DFT results

CrNaCs₂F₆ (R3̄m) / r2SCAN+U (remark: the magnetic order is undecided) / magnetic moment: 0.30 μB/atom
InCuTeS (I2₁2₁2₁) / r2SCAN+rVV10 / magnetic moment: 0.00 μB/atom